Simulation summary

Na1 P1 Zn1 (P4/nmm, #129) by revPBE (remark: doubtful: it includes the strain energy of another functional's geometry) => heat of formation -0.40 eV per atom
Re1 Se8 W3 (Pmm2, #25) by r²SCAN (remark: doubtful: it includes the strain energy of another functional's geometry) => heat of formation -0.47 eV per atom
Ge1 O6 Si1 Sn1 (P2, #3) by GGA-PBE => heat of formation -1.81 eV per atom
GeGa4Te7 (P-3m1) by DFT-LDA => heat of formation -0.17 eV per atom
β-gallium(III) oxide (C2/m, #12) by GGA-PBE => heat of formation -1.82 eV per atom; vs observed: formation enthalpy -1080 kJ/mol (298 K)
Pb1 S2 Sn1 (P-1, #2) by PET-OMAD-S (machine-learned potential) (remark: doubtful: it includes the strain energy of another functional's geometry) => heat of formation -0.51 eV per atom
ordered BaI0.25Cl1.75 (Pm, #6) by DFT-LDA => heat of formation -2.74 eV per atom
ordered AlSe0.75S0.25 (P3m1, #156) by r2SCAN+D3(BJ) => heat of formation -0.87 eV per atom
ZrGeSi4O12 (C2) by GGA-PBEsol => heat of formation -2.73 eV per atom
Cl6 Ti1 V1 (P-31m, #162) by vdW-DF-cx (remark: doubtful: it includes the strain energy of another functional's geometry) => heat of formation -1.75 eV per atom
Sc2Sb2SeTe5 (Pm) by DFT-LDA (remark: doubtful: it includes the strain energy of another functional's geometry) => heat of formation -0.76 eV per atom
C1 Ge1 Sn2 (Pm, #6) by LAK (remark: doubtful: it includes the strain energy of another functional's geometry) => heat of formation 0.69 eV per atom
HgZnSe2 (P3m1) by PET-OMat-S (machine-learned potential) => heat of formation -0.42 eV per atom
Al4 N3 P1 (P-6m2, #187) by PET-MAD-S 1.6 (machine-learned potential) (remark: doubtful: it includes the strain energy of another functional's geometry) => heat of formation -0.37 eV per atom
As1 P1 Te4 Zr5 (R3m, #160) by DFT-LDA (remark: doubtful: it includes the strain energy of another functional's geometry) => heat of formation -1.14 eV per atom
C1 Ge1 O1 Sn1 (P3m1, #156) by GGA-PBEsol => heat of formation 0.10 eV per atom
Ge3 Pb3 S1 Te5 (Pmmm, #47) by r²SCAN => heat of formation -0.16 eV per atom
Fe3 Mn1 Ni1 Pt3 (P2/m, #10) by DFT-LDA (remark: doubtful: it includes the strain energy of another functional's geometry) => heat of formation -0.09 eV per atom
Fe3Co4Ni5 (Pmmm) by optB86b-vdW (remark: doubtful: it includes the strain energy of another functional's geometry) => heat of formation -0.04 eV per atom
Si2 Ti1 W1 (Pmc21, #26) by GGA-PBE => heat of formation -0.37 eV per atom
ordered Y3Sc0.5Ga0.5N4 (R-3m, #166) by r²SCAN => heat of formation -1.76 eV per atom
Ti4In2CO (P-3m1) by r²SCAN (remark: doubtful: it includes the strain energy of another functional's geometry) => heat of formation -1.13 eV per atom
Cd1 Hf1 In2 O6 (P-6m2, #187) by GGA-PBEsol => heat of formation -1.82 eV per atom
WMoB2 (I-4m2) by GGA-PBEsol => heat of formation -0.50 eV per atom